Task: estimate the r2SCAN+rVV10 result for polar orthorhombic ZrO$_{2}$ (space group Pca2₁) ((001) film at +3% biaxial strain).
Answer: mean Z* of Zr 5.37 e and mean Z* of O -2.69 e